Computed values

Measurements on unstrained C (diamond, Fd-3m) find a density of 3.51 g/cm³ (type IIa). According to DFT-PBE, cubic diamond (carbon) (-0.5% biaxial strain in the (001) plane) has a ρ_calc of 3.528 g cm⁻³, a mean nearest-neighbour distance of 1.543 angstrom, a shortest C–X distance (X in the first shell) of 1.543 angstrom, a longest C–neighbour distance in the first coordination sphere of 1.543 angstrom and an out-of-plane strain normal to (001) of 0.120 %.

Measurements on Bi2Se2Te (R-3m) find a density of 7.94 g/cm³ (tetradymite structure, from X-ray cell) and a = 4.183, c = 29.12 Å (skippenite). According to rev-vdW-DF2, skippenite (Bi₂Se₂Te) (No. 166) has a ρ_calc of 7.589 g cm⁻³, a mean nearest-neighbour distance of 2.968 angstrom, a lattice parameter a of 4.265 angstrom, a lattice parameter c of 29.31 angstrom and an average distance from the Bi site to its 6 nearest neighbors of 3.075 angstrom.